Formula; Space group; Case; Functional; ¹⁷O Fermi contact term [MHz]; ¹⁷O anisotropic HFCC A_aniso (A∥ = A_iso + 2A_aniso) [MHz]; e²qQ/h for ¹⁷O [MHz]; Electric field gradient asymmetry parameter; net spin within the atom's Voronoi cell [electrons]; PAW-sphere s spin population of the atom [electrons]
α-quartz SiO2; P3221; P on O's site, charge 0, spin 1/2, about C1 symmetry, nucleus: O with 2 Si at 1.62 Å, 2.99 Å from the atom with the most spin; DFT-HSE06; -3.70; -3.40; -5.11; 0.24; 0.021; 0.001